DFT results

- monoclinic PtCoPr2O6 [P2_1/c, No. 14]: r2SCAN+U bulk over shear modulus 3.21, longitudinal sound speed 5.44 km/s, transverse sound speed 2.55 km/s, mean sound speed 2.87 km/s, Debye temperature 368 K, minimum lattice thermal conductivity 1.1 W/(m K)